formula & space group & case & method & remark & cell length a [angstrom] & cell length c [angstrom] & doped-site bond distance d$_{avg}$, averaged over the 2 nearest neighbours [angstrom] & lattice volume change on a per-atom basis [%] \\
\hline
Ba$_2$FeNbO$_6$ & P4/mmm & Cl substituting for O (Cl$_{\mathrm{O}}$) (next to 1 Fe and 1 Nb), Cl doping level: 8.33% & r²SCAN & not the ground state & 4.028 & 9.152 & 2.623 & 10.44 \\